Computed values

crystal; symmetry; system; functional; ionization potential [eV]
AsS2(10-1) surface; P21; outermost layer S, subsurface S and As2S2, from the bulk band edges; r2SCAN+rVV10; 5.78
AlScO3 perovskite(001) surface; Pnma; outermost layer 2 O, subsurface O, from the bulk band edges; r2SCAN meta-GGA; 6.94
IrAgSr2O6(001) surface; P-1; outermost layer O, subsurface O and AgIrO, from the bulk band edges; HSE06 hybrid DFT; 7.00
AlInCu2Se4(102) surface; I-4; outermost layer Se, subsurface Cu2InAlSe2, from the bulk band edges; HSE06 hybrid DFT; 5.84
Cu2HgSiTe3Se; Cm; (110) surface, ending in half a plane of Hg over Te, Cu and Se, from the bulk band edges; r2SCAN+rVV10; 4.45
Cd2Hg2MgSe5(001) surface; I-4m2; outermost layer half a plane of Hg, subsurface Se and Cd, from the bulk band edges; r2SCAN+rVV10; 5.56
Pt2CaSr7O12(10-11) surface; R32; outermost layer Sr, subsurface O, from the bulk band edges; HSE06 hybrid DFT; 4.66
Sn2AgTeS3(0001) surface; R-3m; outermost layer half a plane of Sn, subsurface Te, from the bulk band edges; HSE06 hybrid DFT; 5.07
Y13Gd3O24(001) surface; C2; outermost layer Gd3YO6, subsurface YO2, from the bulk band edges; r2SCAN meta-GGA; 4.85
LaScF6; Fm-3m; (100) surface, ending in F over LaScF4, from the bulk band edges; HSE06 hybrid DFT; 11.24
Co2P3O10(10-1) surface; P-1; outermost layer O, subsurface O, P, O and Co, from the bulk band edges; r2SCAN+U; 7.92
C26H36Cd2N2S6(-111) surface; P-1; outermost layer H (out of HS), subsurface H, C (out of CH), half a plane of H, H (out of CH), H2S, C, S (out of HS) and CdNH2, from the bulk band edges; HSE06 hybrid DFT; 5.16